At the r2SCAN+rVV10 level, a (110)-oriented InAgCa2Te4 surface (No. 121) (remark: perhaps lowered by a distortion) shows a specific surface energy of 0.44 J m⁻².
According to r2SCAN meta-GGA, a (10-10)-oriented Sc17Cu18YO36 surface (No. 164) has a specific surface energy of 0.91 J m⁻².
According to r2SCAN+rVV10, a (0001)-oriented Bi2Pb5Te8 surface (No. 164) has a specific surface energy of 0.15 J m⁻².
According to r2SCAN meta-GGA, a (10-12)-oriented Zr5Sb3Se surface (No. 193) has a specific surface energy of 0.99 J m⁻².
At the r2SCAN meta-GGA level, a (103)-oriented W8Ba7NaO32 surface (No. 82) shows a specific surface energy of 0.47 J m⁻².
At the r2SCAN meta-GGA level, the (11-1) surface of BaHf7IrO16 (P1) (remark: may be polar) shows a specific surface energy of 1.09 J m⁻².
At the r2SCAN meta-GGA level, a (100)-oriented spinel Rh2CoO4 surface shows a specific surface energy of 1.78 J m⁻².
According to r2SCAN+rVV10, a (11-26)-oriented In4CdSb4S surface (No. 160) has a specific surface energy of 0.64 J m⁻².
According to r2SCAN meta-GGA, a (110)-oriented BeLi2GeO4 surface (No. 82) has a specific surface energy of 1.58 J m⁻².
At the r2SCAN+rVV10 level, a (11-20)-oriented Hf3O surface (No. 167) shows a specific surface energy of 2.36 J m⁻².
According to GGA-PBEsol, a (110)-oriented Tc5Si3 surface (No. 140) has a specific surface energy of 2.49 J m⁻².
According to r2SCAN meta-GGA, the (111) surface of Zr2BeSi (P21/m) has a specific surface energy of 1.99 J m⁻².
At the r2SCAN meta-GGA level, a (010)-oriented GaPd4Si surface (No. 26) shows a specific surface energy of 1.40 J m⁻².
At the r2SCAN meta-GGA level, the (110) surface of Mg4Ag3Sn (Im-3m) shows a specific surface energy of 0.68 J m⁻².
According to r2SCAN meta-GGA, the (11-20) surface of MnPd4Al3 (R-3m) has a specific surface energy of 1.39 J m⁻².
According to r2SCAN meta-GGA, a (001)-oriented MoPt2-type Pt2V surface has a specific surface energy of 2.19 J m⁻².
At the r2SCAN meta-GGA level, the (100) surface of Y16Zn7CrS32 (P-43m) shows a specific surface energy of 0.58 J m⁻².
According to r2SCAN meta-GGA, a (001)-oriented Zn3K2SiP4 surface (No. 72) has a specific surface energy of 0.30 J m⁻².
According to r2SCAN meta-GGA, the (100) surface of Pb4TiO10 (P-1) has a specific surface energy of 0.94 J m⁻².
At the r2SCAN meta-GGA level, the (11-22) surface of Sr3Cu8Sn4 (P63mc) shows a specific surface energy of 0.91 J m⁻².
According to r2SCAN meta-GGA, the (110) surface of Co2TaAl (Fm-3m) has a specific surface energy of 2.77 J m⁻².
At the r2SCAN meta-GGA level, the (10-10) surface of GdCuAl (P-62m) shows a specific surface energy of 1.42 J m⁻².
According to r2SCAN+rVV10, the (001) surface of Tl2PdBr4 (P4/mmm) has a specific surface energy of 0.22 J m⁻².
According to r2SCAN meta-GGA, a (111)-oriented Nb7LiO12 surface (No. 14) (remark: perhaps lowered by a distortion) has a specific surface energy of 1.03 J m⁻².